Calculated properties

Compound & Case & Functional & Remark & Work function Φ of the adsorbate/substrate system [eV] \\
\hline
uncovered (111) face of aluminum & intact adsorbed Si(OEt)4, coverage 0.91 per nm² & r²SCAN on r²SCAN+rVV10 geometries & - & 3.02 \\
uncovered (0001) face of titanium & adsorbed product of the step MoCl5 → MoCl4* + Cl*, coverage 0.84 per nm² & r²SCAN on r²SCAN+rVV10 geometries & the product may have lower forms & 3.98 \\
uncovered (110) face of molybdenum & intact adsorbed MeNH2, coverage 0.89 per nm² & r²SCAN on r²SCAN+rVV10 geometries & - & 3.84 \\
uncovered (110) face of tungsten & intact adsorbed H2S, coverage 0.88 per nm² & r²SCAN on r²SCAN+rVV10 geometries & at best metastable, as a reacted form is lower & 4.30 \\
bare Cu(111) & intact adsorbed Zr(NMe2)4, coverage 0.67 per nm² & r²SCAN on r²SCAN+rVV10 geometries & - & 3.62 \\
Ru(0001), with a quarter layer of O in hcp hollows (2×2) & intact adsorbed Mo(NtBu)2(NMe2)2, coverage 0.57 per nm² & r²SCAN on r²SCAN+rVV10 geometries & - & 3.75 \\
uncovered (0001) face of cobalt & adsorbed product of the step SiHMe3 → SiMe3* + H*, coverage 1.19 per nm² & r²SCAN on r²SCAN+rVV10 geometries & the product may have lower forms & 4.35 \\
Ir(111)-(2×2) with 0.25 ML of O in fcc sites & intact adsorbed GeCl4, coverage 0.98 per nm² & r²SCAN on r²SCAN+rVV10 geometries & at best metastable, as a reacted form is lower & 6.15 \\
uncovered (111) face of platinum & intact adsorbed HfCl4, coverage 0.94 per nm² & r²SCAN on r²SCAN+rVV10 geometries & - & 5.86 \\
bare TiN(100) & adsorbed product of the step SiCl3* → SiCl2* + Cl* (earlier: Si2Cl6 dissociates at its bond to SiCl3; SiCl3 = trichlorosilyl), coverage 0.86 per nm² & r²SCAN on r²SCAN+rVV10 geometries & the program warned about the relaxation's electronic state; the product may have lower forms & 4.65 \\